[PBEsol on r²SCAN+rVV10 geometries] 180° domain wall on (010) in ferroelectric orthorhombic Pca2_1 Hf0.5Zr0.5O2 with Ce substituted for Hf at the wall, no reversal of the tetragonal pattern, no shift between polar layers, [001]-ordered alternating cation planes, defect charge 0 e, site (0, 0, 0) in the nonpolar parent cell, areal defect density on the wall 1/(53 Å²) (remark: not checked against measurements; the wall slides freely from some places): E_bind (defect–wall, positive when attractive) = 0.266 eV
[r²SCAN+rVV10] Al_Zr–V_O complex at the 180° (010) domain wall in orthorhombic Pca2_1 ZrO2, wall: tetragonal pattern retained and polar layers in register, charge: +1, defect positions: (0, 0, 0) and (0.25, -0.25, -0.25) in nonpolar parent cell, site: O (CN 3), wall area per complex: 54 Å² (remark: not checked against measurements; the wall slides freely from some places; uncorrected for its images' field, which can attract the wall): E_bind (defect–wall, positive when attractive) = 0.250 eV